Simulation summary

Task: estimate the perturbation theory for the dielectric response (r2SCAN) result for ilmenite-type lithium metaarsenate.
Answer: electronic dielectric constant used for the polaron calculation 3.36

Q: What does perturbation theory for the dielectric response (r2SCAN) give for ordered Mg0.25Cd0.75Te (P-43m, #215)?
A: The electronic dielectric constant used for the polaron calculation is 6.69.